Calculated properties

LaIr2SnGe [P4/nmm] was studied in r2SCAN, where its electrons per atom (filled shells, Sn 5s) equals 1.3, its band centre from the Fermi level (filled shells, Sn 5s) equals -8.15 eV, its electrons per atom (filled shells, Sn 5p) equals 2.7, its band centre from the Fermi level (filled shells, Sn 5p) equals -3.47 eV, its electrons per atom (filled shells, Ge 4s) equals 1.4 and its band centre from the Fermi level (filled shells, Ge 4s) equals -9.04 eV.
MgZn2Se3 [Cc] was studied in r2SCAN, where its electrons per atom (filled shells, Zn 3d) equals 10, its band centre from the valence band top (filled shells, Zn 3d) equals -6.11 eV, its electrons per atom (filled shells, Se 4p) equals 5.3 and its band centre from the valence band top (filled shells, Se 4p) equals -2.06 eV.
MoPt2 [Cmcm, #63] was studied in r2SCAN, where its electrons per atom (filled shells, Mo 4d) equals 5.1, its band centre from the Fermi level (filled shells, Mo 4d) equals -3.13 eV, its electrons per atom (filled shells, Pt 5d) equals 8.8 and its band centre from the Fermi level (filled shells, Pt 5d) equals -4.10 eV.
Within r2SCAN, CuScOS [P2221] is found to have an electrons per atom (filled shells, Cu 3d) of 9.7, a band centre from the valence band top (filled shells, Cu 3d) of -1.69 eV, an electrons per atom (filled shells, Sc 3d) of 1.3, a band centre from the valence band top (filled shells, Sc 3d) of -4.21 eV, an electrons per atom (filled shells, O 2p) of 4.9 and a band centre from the valence band top (filled shells, O 2p) of -4.47 eV.